With r²SCAN with HSE06 band edges, we obtain for the V_{S} defect in lanthanum magnesium aluminum sulfide (La₃MgAlS₇) (space group P6₃) (6c position, (x, y, z) = (0.1, 0.58, 0.27)) an emission width at 300 K (hole capture at charge 0) of 0.51 eV. Calculations on the (100) surface of Li3RhH6 (space group Pnma) (ending in Li over LiH2, from the bulk band edges) with r2SCAN yield an electron affinity of 2.81 eV. With r²SCAN+rVV10 with HSE06 band edges, we obtain for the S_{Ga} defect in Ga₂TeS₂ (space group Cc) (4a position with (x, y, z) = (0, 0.07, 0)) an emission width at 300 K (electron capture at charge 0) of 0.38 eV. With r²SCAN with HSE06 band edges, we obtain for the C_{P} defect in LaSiP₃ (space group P2₁/c) (site multiplicity 4, Wyckoff letter e, coordinates 0.16 0.06 0.46) (remark: further charges may be stable) a zero phonon line (hole capture at charge -1) of 0.66 eV, a relaxation energy (hole capture at charge -1) of 0.21 eV, a mean phonon energy (hole capture at charge -1) of 42 meV, a lower bound on the Huang Rhys factor (hole capture at charge -1) of 5.0, a classical barrier to nonradiative capture (hole capture at charge -1) of 0.24 eV and an emission peak if radiative (hole capture at charge -1) of 0.45 eV. With r²SCAN with HSE06 band edges, we obtain for the Hᵢ defect in Zn₂AlO₂N (space group Cmc2₁) a transition level above valence band (+1/0) of 3.26 eV and a transition level below conduction band (+1/0) of 0.05 eV. Calculations on a (010)-oriented surface of CuAl intermetallic (space group Pnma) (top layer CuAl, then CuAl) with r2SCAN yield a surface energy of 1.35 J/m². With r2SCAN, we obtain for a (10-11)-oriented surface of ZrBe₅ intermetallic (space group P6/mmm) (top layer half a plane of Be, then Be and ZrBe₂) an outer atoms move out from slab middle (Be) of -0.12 Å. Calculations on a statistically disordered mixed crystal of Cu₀.₁₂₅Ag₀.₈₇₅GaS₂ (space group I-42d) with r2SCAN yield a formation energy of -0.64 eV per atom.